Ra$_2$SrS$_3$ in P-3m1
functional: r²SCAN+rVV10 shifted to the HSE06 gap
refractive index at 589 nm (across c): 2.17
refractive index at 589 nm (along c): 2.18

Ba$_5$Co$_5$O$_{14}$ in C2
functional: HSE
theoretical least direct gap: 2.53 eV

NaLa2RuO6 in P21/c
functional: r²SCAN
elastic constant (C46): -1.6 GPa

Y$_3$HfRh$_4$ in P4/mmm
functional: r²SCAN
nearest neighbours (Hf–Rh): 2.80 Å
nearest neighbours (Y–Rh): 2.92 Å

Mg$_3$Pt$_5$ in Cmmm
functional: r²SCAN
interband ε2 (3 eV): 11
interband ε2 (5 eV): 5.6

NaMgInCl6 in P-31c
functional: r²SCAN+rVV10
mean Bader charge (Na): 0.89 e
mean Bader charge (Mg): 1.74 e
mean Bader charge (In): 1.76 e
mean Bader charge (Cl): -0.73 e

V4GaSiN2 in P-6m2
functional: r²SCAN
field gradient Vzz (N): 0.36 ×10²¹ V/m²
field gradient's asymmetry (N): 0.39
quadrupole coupling size (N): 0.176 MHz
highest NQR line (N): 0.149 MHz

Ca$_2$RhO$_4$ in Pbam
functional: r²SCAN
field gradient Vzz (Ca): 3.60 ×10²¹ V/m²
field gradient's asymmetry (Ca): 0.73
quadrupole coupling size (Ca): 3.55 MHz
highest NQR line (Ca): 0.718 MHz
field gradient Vzz (Rh): -1.14 ×10²¹ V/m²
field gradient's asymmetry (Rh): 0.58

Mg4HfPd15 in P4/mmm
functional: r²SCAN
electrons per atom (filled shells, Hf 5d): 2.7
band centre from the Fermi level (filled shells, Hf 5d): -3.16 eV
electrons per atom (filled shells, Pd 4d): 9.4
band centre from the Fermi level (filled shells, Pd 4d): -2.63 eV

Rb$_2$KGaAs$_2$ in Ibam
functional: r²SCAN+rVV10
mean Bader charge (Rb): 0.73 e
mean Bader charge (K): 0.71 e
mean Bader charge (Ga): 0.59 e
mean Bader charge (As): -1.38 e

Cu2Au2Zn7 in C2/m
functional: r²SCAN
elastic constant (C11): 160 GPa
elastic constant (C12): 83.9 GPa
elastic constant (C13): 92.9 GPa
elastic constant (C22): 176 GPa
elastic constant (C23): 91.8 GPa
elastic constant (C33): 188 GPa

Mo$_2$P$_4$O$_{15}$ in P2$_1$
functional: r²SCAN+U
elastic constant (C44): 49.2 GPa
elastic constant (C55): 36.1 GPa
elastic constant (C66): 47.8 GPa
elastic constant (C15): -1.6 GPa
elastic constant (C25): -4.2 GPa
elastic constant (C35): 1.6 GPa

Sc2Hf3Zr in C2/c
functional: r²SCAN
quadrupole coupling size (Zr): 28.5 MHz
highest NQR line (Zr): 8.54 MHz

La4CuTe3 in Cmmm
functional: r²SCAN+rVV10
net spin moment (with spin-orbit coupling): 0.64 μB per formula unit

NaEuW$_2$O$_8$ in I-4
functional: r²SCAN
electron mass (in the ab plane): 25 m_e

Sc$_2$MnGa$_3$ in Fmmm
functional: r²SCAN
electrons per atom (filled shells, Ga 4p): 2.5
band centre from the Fermi level (filled shells, Ga 4p): -3.07 eV